At the r2SCAN meta-GGA level, RbSr2TaO5 (#71) (remark: doubtful) shows a direction-averaged hole mass m_h (harmonic mean) of 2.778 m_0.
At the r2SCAN meta-GGA level, Sc8As3SeS4 (#166) shows an electronic DOS in a window of about ±0.4 eV centered on the Fermi energy of 0.416 states/eV per atom.
At the HSE06 hybrid DFT level, Pb5Sn3SSe7 (#6) shows a theoretical widest DOS gap near the Fermi level E_F of 0.464 eV and a theoretical E_LUMO − E_HOMO of 0.464 eV.
At the HSE06 hybrid DFT level, a neutral W-on-Se antisite (site 1 of 4) in NbW2ReSe8 (#44) (24 atoms per supercell, pure elements as reference) (remark: doubtful: it includes the strain energy of another functional's geometry) shows a formation enthalpy of 6.55 eV.